Computed values

Within PET-OMAD-S (machine-learned potential), a neutral Al vacancy in MoAl12 in Im-3 (26-atom cell, Mo-rich) is found to have a defect formation enthalpy ΔHf of 1.26 eV.

A neutral Na vacancy (site 1 of 3) in Na3GdBr6 in R3 (30-atom cell, from the pure elements) was studied in PBE, where its defect formation enthalpy ΔHf equals 4.32 eV.

A neutral S vacancy (site 1 of 3) in Ga8Se5S3 in P3m1 (48-atom cell, from the pure elements) was studied in PBE+D3(BJ), where its defect formation enthalpy ΔHf equals 3.32 eV.

Within RPBE, a neutral Si vacancy in SiGe in Pmma (under -1.2% of biaxial strain in the (100) plane ({110} on the underlying cubic axes), 32-atom cell, Si-rich) (remark: doubtful: it includes the strain energy of another functional's geometry) is found to have a defect formation enthalpy ΔHf of 2.44 eV.

Within optB88-vdW, Cuᵢ⁰ in SnGeO₂ in P4/nmm (vs. pure elements, 32 atoms/cell) (remark: doubtful: it includes the strain energy of another functional's geometry) is found to have a defect formation enthalpy ΔHf of 2.52 eV.

Within r2SCAN, V_Ga⁰ (site 3 of 4) in Ga₄Al₂N₅P in P3m1 (vs. pure elements, 36 atoms/cell) (remark: doubtful: it includes the strain energy of another functional's geometry) is found to have a defect formation enthalpy ΔHf of -0.03 eV.

V_Rb⁰ in Rb₄TiSe₄ in P-43m (vs. pure elements, 36 atoms/cell) was studied in PBE (remark: doubtful: it includes the strain energy of another functional's geometry), where its defect formation enthalpy ΔHf equals 2.90 eV.

V_Cs⁰ in CsOs₂O₆ in I4₁/amd (vs. pure elements, 36 atoms/cell) was studied in PBEsol, where its defect formation enthalpy ΔHf equals 3.60 eV.

Within SevenNet-0 (machine-learned potential), V_Ta⁰ in TaNbO₅ in P2/m (vs. pure elements, 28 atoms/cell) is found to have a defect formation enthalpy ΔHf of 17.89 eV.

Within PET-OMAD-S (machine-learned potential), V_Au⁰ (site 3 of 3) in AgCuAu₃Sn₃ in Pm (vs. pure elements, 32 atoms/cell) is found to have a defect formation enthalpy ΔHf of 0.96 eV.

Within LAK, Ge_Si⁰ in GeSiO₄ in P2₁ (vs. pure elements, 24 atoms/cell) (remark: doubtful: it includes the strain energy of another functional's geometry) is found to have a defect formation enthalpy ΔHf of 3.90 eV.

Within LDA, V_Zr⁰ in ZrN in P6₃/mmc (36-atom host supercell, Zr-rich regime) (remark: doubtful: it includes the strain energy of another functional's geometry) is found to have a defect formation enthalpy ΔHf of 5.23 eV.

Ta_Si⁰ (site 1 of 3) in TaSi₃C₄ in P3m1 (vs. pure elements, 32 atoms/cell) was studied in PBE, where its defect formation enthalpy ΔHf equals 2.02 eV.

Fe_Co⁰ in CoFe in P2₁/m (32-atom host supercell, Fe-rich regime) was studied in MACE-MPA-0 (machine-learned potential), where its defect formation enthalpy ΔHf equals -0.06 eV.

Within LDA, Hᵢ⁰ in α-cristobalite SiO₂ (24-atom host supercell, Si-rich regime) (remark: doubtful: it includes the strain energy of another functional's geometry) is found to have a defect formation enthalpy ΔHf of 2.67 eV.

Within PBE, Nᵢ⁰ in InGaAl₂N₄ in P-42m (vs. pure elements, 32 atoms/cell) (remark: doubtful: it includes the strain energy of another functional's geometry) is found to have a defect formation enthalpy ΔHf of 4.32 eV.

Within PBEsol, V_N⁰ (site 2 of 2) in δ-MoN in P6₃mc (32-atom host supercell, Mo-rich regime) is found to have a defect formation enthalpy ΔHf of 0.79 eV.

Within LDA, Teᵢ⁰ in Zn₃SSeTe in P3m1 (vs. pure elements, 36 atoms/cell) (remark: doubtful: it includes the strain energy of another functional's geometry) is found to have a defect formation enthalpy ΔHf of 1.33 eV.

V_Cd⁰ in CdHgSSe in P3m1 (vs. pure elements, 36 atoms/cell) was studied in PBE, where its defect formation enthalpy ΔHf equals 3.18 eV.

A neutral Al vacancy in Ti3Al in P63/mmc (24-atom cell, Al-rich) was studied in PET-OMat-S (machine-learned potential), where its defect formation enthalpy ΔHf equals 3.25 eV.

Within MACE-MPA-0 (machine-learned potential), Oᵢ⁰ in SnPt₂Se₆ in P-3m1 (vs. pure elements, 36 atoms/cell) (remark: doubtful: it includes the strain energy of another functional's geometry) is found to have a defect formation enthalpy ΔHf of -0.18 eV.

Within r²SCAN+D3(BJ)-ATM, V_N⁰ in Th₂N₂Se in I4/mmm (vs. pure elements, 25 atoms/cell) (remark: doubtful: it includes the strain energy of another functional's geometry) is found to have a defect formation enthalpy ΔHf of 4.60 eV.

V_P⁰ (site 4 of 6) in Al₇P₆As in Cm (vs. pure elements, 42 atoms/cell) was studied in MACE-MPA-0 (machine-learned potential), where its defect formation enthalpy ΔHf equals 3.53 eV.

A neutral Ni vacancy in LiAlNi4Se8 in I-4m2 (28-atom cell, from the pure elements) was studied in PBEsol, where its defect formation enthalpy ΔHf equals 1.80 eV.

Within PBEsol, V_Y⁰ (site 1 of 2) in Sc₄Y₃N₇ in C2/m (vs. pure elements, 42 atoms/cell) is found to have a defect formation enthalpy ΔHf of 8.56 eV.

Within PBE+D3(BJ), V_S⁰ (3-fold site) in a sheet of Sb₄S₃Te₃ (vs. pure elements, 20 atoms/cell) (remark: doubtful: it includes the strain energy of another functional's geometry) is found to have a defect formation enthalpy ΔHf of 1.35 eV.

Within PBE, Oᵢ⁰ in AlSc₄N₅ in R-3m (vs. pure elements, 40 atoms/cell) is found to have a defect formation enthalpy ΔHf of 0.83 eV.

Within LDA, Sc_In⁰ in Sc₃InN₄ in I4/mmm (vs. pure elements, 32 atoms/cell) (remark: doubtful: it includes the strain energy of another functional's geometry) is found to have a defect formation enthalpy ΔHf of -4.96 eV.

A neutral S vacancy (site 1 of 4) in WMo3S8 in Pmm2 (24-atom cell, from the pure elements) was studied in PBE+D3(BJ), where its defect formation enthalpy ΔHf equals 3.38 eV.

Within RPBE, V_Mg⁰ (site 2 of 2) in Mg₂TiSiO₆ in R3 (vs. pure elements, 40 atoms/cell) (remark: doubtful: it includes the strain energy of another functional's geometry) is found to have a defect formation enthalpy ΔHf of 8.04 eV.

A neutral C interstitial in NiAl2 in I4/mmm (27-atom cell, Ni-rich) was studied in PBEsol, where its defect formation enthalpy ΔHf equals 3.43 eV.

Within PET-MAD-S 1.6 (machine-learned potential), V_Zr⁰ in WC-type ZrTe (36-atom host supercell, Te-rich regime) is found to have a defect formation enthalpy ΔHf of -1.12 eV.